We ran HSE06 on the (101̄0) facet of Ba₂PdAu₆Si in R3̄m (7.6 Å thick film) and found that its calculated bandgap is 0.00 eV.
We ran BEEF-vdW on Co₅MoSi₄ in P4/mmm and found that its average DOS within approximately ±0.4 eV of the Fermi level is 0.636 states/eV per atom, its spin polarisation in the vicinity of the Fermi level is -1.02 % and its largest local spin magnetic moment μ_spin is 0.529 μB.
We ran MGGAC on the neutral Pt_Y defect in SrYPt₂P₂ in P3̄m1 (24 atoms/cell) and found that its average DOS within approximately ±0.4 eV of the Fermi level is 0.315 states/eV per atom.
We ran HSE06 on the (100) facet of Ti₂NbPd₈ in C2/m (13.2 Å thick film) (remark: doubtful: it includes the strain energy of another functional's geometry) and found that its surface energy is 2.08 J m-2.